First-principles data

Within a mean-field microkinetic model on RPBE//rev-vdW-DF2 (worse than guessing on published processes), thermally driven atomic layer deposition of ruthenium on its own (0001) surface with (CH3)2NNH2 dosed after Ru(cod)(CO)3 (doses: 10 Pa for 2 s then 100 Pa for 10 s, with 5 s purges, cod: 1,5-cyclooctadiene) (remark: this model missed its lab check; the model has no sink for the precursor's carbon, so any that stays limits growth; no growth of Ru, with solid C favoured; that may be false, as this functional puts deposition too far uphill) is found to have a net Ru growth per cycle at 100 °C of 0.00 atoms/nm², a net Ru growth per cycle at 200 °C of 0.00 atoms/nm², a net Ru growth per cycle at 300 °C of 0.00 atoms/nm² and a net Ru growth per cycle at 400 °C of 0.00 atoms/nm².